DFT results

According to DD-RSH-CAM, silver incorporated on the lithium sublattice (Ag_Li) in ferroelectric lithium niobate (remark: a less sure level; a charge may not be stable) has a ZPL energy for electron capture by the +1 charge state of 3.90 eV, a reorganization energy for electron capture by the q = +1 defect of 1.43 eV, a mean phonon energy Eph for capture of an electron by the +1 charge state of 60 meV, a lower bound on the electron–phonon coupling strength (Huang–Rhys S) for electron capture at defect charge +1 of 23.9, a classical electron capture barrier for charge state +1 of 1.06 eV and a photoluminescence peak energy for radiative recombination of a conduction-band electron with the defect in charge state +1 of 2.47 eV.

According to DD-RSH-CAM, Fe on Zn's site in MgZnSe2 [P-4m2] (an ordered alloy) (remark: this method missed its lab check on levels) has a ZPL energy for electron capture by the +1 charge state of 2.84 eV, a reorganization energy for electron capture by the q = +1 defect of 0.37 eV, a mean phonon energy Eph for capture of an electron by the +1 charge state of 31 meV, a lower bound on the electron–phonon coupling strength (Huang–Rhys S) for electron capture at defect charge +1 of 12.2, a classical electron capture barrier for charge state +1 of 4.06 eV and a photoluminescence peak energy for radiative recombination of a conduction-band electron with the defect in charge state +1 of 2.46 eV.

According to HSE06, an interstitial iron atom (Fe_i) in orthorhombic hafnia [Pca2_1, no. 29] (remark: a lower state may be missing; this method missed its lab check on levels) has an E_ZPL (hole capture, initial charge +1) of 3.21 eV, a relaxation energy for hole capture in charge state +1 of 0.99 eV, a mean phonon energy Eph for capture of a hole by the +1 charge state of 61 meV, a Huang–Rhys factor S (lower bound, hole capture, q = +1) of 16.1, a classical barrier height Eb for nonradiative h⁺ capture at q = +1 of 1.24 eV and a peak photon energy emitted if hole capture by the +1 charge state is radiative of 2.22 eV.

At the HSE06 level, arsenic incorporated on the aluminum sublattice (As_Al) in tetragonal ordered In0.5Al0.5P [P-4m2, no. 115] shows a ZPL energy for electron capture by the +1 charge state of 1.20 eV, a reorganization energy for electron capture by the q = +1 defect of 0.22 eV, a mean phonon energy Eph for capture of an electron by the +1 charge state of 38 meV, a lower bound on the electron–phonon coupling strength (Huang–Rhys S) for electron capture at defect charge +1 of 5.8, a classical electron capture barrier for charge state +1 of 1.11 eV and a photoluminescence peak energy for radiative recombination of a conduction-band electron with the defect in charge state +1 of 0.98 eV.

According to r²SCAN with HSE06 band edges, a Bi-for-Al substitution in AlGa₇As₈ [F4̄3m] (ordered alloy) has an E_ZPL (hole capture, initial charge 0) of 0.87 eV, a relaxation energy for hole capture in charge state 0 of 0.18 eV, a mean phonon energy Eph for capture of a hole by the 0 charge state of 21 meV, a Huang–Rhys factor S (lower bound, hole capture, q = 0) of 8.9, a classical barrier height Eb for nonradiative h⁺ capture at q = 0 of 0.65 eV and a 300 K emission peak width (FWHM) for capture of a VBM hole by the 0 charge state of 0.23 eV.

According to r²SCAN with HSE06 band edges, cobalt incorporated on the zinc sublattice (Co_Zn) in cubic ordered ZnSe0.25S0.75 [P-43m, no. 215] (ordered alloy) (remark: this method missed its lab check on levels) has an E_ZPL (hole capture, initial charge -1) of 2.53 eV, a relaxation energy for hole capture in charge state -1 of 0.27 eV, a mean phonon energy Eph for capture of a hole by the -1 charge state of 26 meV, a Huang–Rhys factor S (lower bound, hole capture, q = -1) of 10.3, a classical barrier height Eb for nonradiative h⁺ capture at q = -1 of 4.83 eV and a 300 K emission peak width (FWHM) for capture of a VBM hole by the -1 charge state of 0.29 eV.

According to DD-RSH-CAM, rhenium incorporated on the aluminum sublattice (Re_Al) in YAG (YAG) (16a site, CN = 6 (O), d_avg = 1.92 Å) has a ZPL energy for electron capture by the +2 charge state of 5.13 eV, a reorganization energy for electron capture by the q = +2 defect of 1.23 eV, a mean phonon energy Eph for capture of an electron by the +2 charge state of 98 meV, a lower bound on the electron–phonon coupling strength (Huang–Rhys S) for electron capture at defect charge +2 of 12.6, a classical electron capture barrier for charge state +2 of 3.09 eV and a photoluminescence peak energy for radiative recombination of a conduction-band electron with the defect in charge state +2 of 3.90 eV.

At the r²SCAN with HSE06 band edges level, an interstitial phosphorus atom (P_i) in cubic ordered Mg0.125Zn0.875Se [F-43m, no. 216] (ordered alloy) (remark: a lower state may be missing) shows an E_ZPL (hole capture, initial charge 0) of 1.26 eV and a relaxation energy for hole capture in charge state 0 of 0.86 eV.

According to DD-RSH-CAM, barium incorporated on the yttrium sublattice (Ba_Y) in monoclinic YAl3N4 [Cm, no. 8] (ordered alloy) (remark: this method missed its lab check on levels) has a ZPL energy for electron capture by the 0 charge state of 2.35 eV, a reorganization energy for electron capture by the q = 0 defect of 0.81 eV, a mean phonon energy Eph for capture of an electron by the 0 charge state of 62 meV, a lower bound on the electron–phonon coupling strength (Huang–Rhys S) for electron capture at defect charge 0 of 13.1, a classical electron capture barrier for charge state 0 of 0.74 eV and a photoluminescence peak energy for radiative recombination of a conduction-band electron with the defect in charge state 0 of 1.54 eV.

At the HSE06 level, an interstitial chromium atom (Cr_i) in ζ-niobium(V) oxide (remark: a lower state may be missing; this method missed its lab check on levels) shows a ZPL energy for electron capture by the +4 charge state of 2.75 eV, a reorganization energy for electron capture by the q = +4 defect of 1.21 eV, a mean phonon energy Eph for capture of an electron by the +4 charge state of 77 meV, a lower bound on the electron–phonon coupling strength (Huang–Rhys S) for electron capture at defect charge +4 of 15.7, a classical electron capture barrier for charge state +4 of 0.48 eV and a photoluminescence peak energy for radiative recombination of a conduction-band electron with the defect in charge state +4 of 1.53 eV.

According to HSE06, cobalt incorporated on the zinc sublattice (Co_Zn) in zinc-blende ZnS (remark: this method missed its lab check on levels) has an E_ZPL (hole capture, initial charge -1) of 3.03 eV, a relaxation energy for hole capture in charge state -1 of 0.29 eV, a mean phonon energy Eph for capture of a hole by the -1 charge state of 27 meV, a Huang–Rhys factor S (lower bound, hole capture, q = -1) of 10.9, a classical barrier height Eb for nonradiative h⁺ capture at q = -1 of 6.44 eV and a peak photon energy emitted if hole capture by the -1 charge state is radiative of 2.74 eV.

According to r²SCAN with HSE06 band edges, cobalt incorporated on the boron sublattice (Co_B) in monoclinic Al7BN8 [Cm, no. 8] (ordered alloy) (remark: this method missed its lab check on levels) has a ZPL energy for electron capture by the 0 charge state of 3.04 eV, a reorganization energy for electron capture by the q = 0 defect of 0.59 eV, a mean phonon energy Eph for capture of an electron by the 0 charge state of 89 meV, a lower bound on the electron–phonon coupling strength (Huang–Rhys S) for electron capture at defect charge 0 of 6.7, a classical electron capture barrier for charge state 0 of 2.54 eV and a spectral width of the emission at T = 300 K (e⁻ capture, initial q = 0) of 0.56 eV.

According to r²SCAN with HSE06 band edges + a polaron self-interaction correction, scandium incorporated on the silicon sublattice (Sc_Si) in orthorhombic silicon carbodiimide nitride [Aea2, no. 41] (remark: this method missed its lab check on levels) has a ZPL energy for electron capture by the 0 charge state of 4.42 eV, a reorganization energy for electron capture by the q = 0 defect of 0.68 eV, a mean phonon energy Eph for capture of an electron by the 0 charge state of 86 meV, a lower bound on the electron–phonon coupling strength (Huang–Rhys S) for electron capture at defect charge 0 of 7.9, a classical electron capture barrier for charge state 0 of 5.12 eV and a spectral width of the emission at T = 300 K (e⁻ capture, initial q = 0) of 0.59 eV.

At the HSE06 level, beryllium incorporated on the magnesium sublattice (Be_Mg) in normal spinel magnesium aluminate (remark: a charge may not be stable) shows a ZPL energy for electron capture by the +1 charge state of 6.81 eV, a reorganization energy for electron capture by the q = +1 defect of 1.74 eV, a mean phonon energy Eph for capture of an electron by the +1 charge state of 70 meV, a lower bound on the electron–phonon coupling strength (Huang–Rhys S) for electron capture at defect charge +1 of 24.8, a classical electron capture barrier for charge state +1 of 3.68 eV and a photoluminescence peak energy for radiative recombination of a conduction-band electron with the defect in charge state +1 of 5.07 eV.

At the DD-RSH-CAM level, arsenic incorporated on the gallium sublattice (As_Ga) in tetragonal ordered Ga0.5Al0.5Sb [P-4m2, no. 115] (ordered alloy) shows a ZPL energy for electron capture by the +1 charge state of 0.64 eV, a reorganization energy for electron capture by the q = +1 defect of 0.08 eV, a photoluminescence peak energy for radiative recombination of a conduction-band electron with the defect in charge state +1 of 0.56 eV and a spectral width of the emission at T = 300 K (e⁻ capture, initial q = +1) of 0.15 eV.

At the HSE06 level, hafnium incorporated on the cadmium sublattice (Hf_Cd) in cubic ordered Mg0.75Cd0.25Te [P-43m, no. 215] (ordered alloy) shows an E_ZPL (hole capture, initial charge +1) of 1.38 eV, a relaxation energy for hole capture in charge state +1 of 0.31 eV, a mean phonon energy Eph for capture of a hole by the +1 charge state of 26 meV, a Huang–Rhys factor S (lower bound, hole capture, q = +1) of 11.8, a classical barrier height Eb for nonradiative h⁺ capture at q = +1 of 0.95 eV and a peak photon energy emitted if hole capture by the +1 charge state is radiative of 1.08 eV.